Compound; Space group; Case; Functional; Remark; Result
G-phase Ti6Ni7Al16; -; -; DFT-LDA; -; density of states within about 0.4 eV of the Fermi level 0.440 states/eV per atom
Cs2PdH2; Pnnm; (001) face, thickness t = 13.6 Å; mTASK; doubtful: the result may have an error that comes from the set-up or the analysis; theoretical smallest direct gap 2.340 eV
PbSnTe2; Amm2; 2D slab, 3 monolayers; r²SCAN+rVV10; -; "mean distance to the nearest neighbour 2.952 Å; height between the outermost atoms 15.68 Å; mean spacing of the layers 6.320 Å"
paramontroseite vanadium dioxide; -; Nb-for-vanadium substitution, 1 out of 8; hybrid DFT (HSE06); -; "density of states within about 0.4 eV of the Fermi level 0.002 states/eV per atom; net spin moment of the cell 8 μB; largest spin moment on one atom 1.591 μB"
Hf8Co4Cu3Rh; I4/mmm; -; DFT (r2SCAN); doubtful: the cells may be in different spin or electronic states, so their differences needn't come from the stated change; density of states within about 0.4 eV of the Fermi level 0.667 states/eV per atom
ScIn3Ga4N8; Pm; C-for-N substitution (site 8 of 8), 1 out of 16; SevenNet-l3i5 (machine-learned potential); -; substitution energy 2.3 eV
Pb4SnS5; I4/m; -; r²SCAN+rVV10; -; energy of formation -0.7 eV/atom
scandium monogermanide; Cmcm; As-for-Ge substitution, 7.14% As substitution; hybrid DFT (HSE06); -; density of states within about 0.4 eV of the Fermi level 0.376 states/eV per atom
MgCu2SnTe4; P-42m; neutral Te-on-Sn antisite defect, supercell size: 32 atoms; BEEF-vdW; -; density of states within about 0.4 eV of the Fermi level 0.215 states/eV per atom
Ta4NbW; P4/mmm; (101) face, thickness t = 9.3 Å; hybrid DFT (HSE06); -; density of states within about 0.2 eV of the Fermi level 0.824 states/eV per atom
SrPd4Si2; P42/mnm; neutral B in an interstitial position, 28-atom supercell, referenced to the pure elements; vdW-DF3-opt1; doubtful: it includes the strain energy of another functional's geometry; defect formation energy 1.1 eV
Hf6CrSn2; P-62m; -; DFT (r2SCAN); -; volume 21 Å³/atom
Ti3ZnC2 MAX phase; -; Hf-for-Ti substitution (3-fold site), 1 out of 24; DFT (r2SCAN); -; density of states within about 0.4 eV of the Fermi level 0.434 states/eV per atom
Co2NiPtCu6; Pm; -; N12; -; "density of states within about 0.4 eV of the Fermi level 0.726 states/eV per atom; spin polarisation near the Fermi level -39.72 %; largest spin moment on one atom 1.483 μB"
GdRhSi; Pnma; -; DFT (PBEsol); -; bulk modulus 128 GPa
Y2O2BrI; P4mm; Se-for-Br substitution, 1 out of 4; SCAN+rVV10; doubtful: it includes the strain energy of another functional's geometry; substitution energy 2.5 eV